Calculations on a Ga atom (bonded to 4 O; 3.05 Å from the defect) at an O vacancy holding two H (charge 0; as two H on metals; the missing O was bonded to 1 In, 1 Ga and 1 Zn; nearest metals Zn at 2.1 Å, In at 2.1 Å, Zn at 2.7 Å, Ga at 3.0 Å and Ga at 3.1 Å) in non-crystalline InGaZnO₄ formed by cooling at 3 kelvin per picosecond with HSE06 on r²SCAN geometries (remark: such values missed their lab check; a learned potential made the glass) yield a quadrupole coupling C_Q of ⁷¹Ga of 12.9 MHz.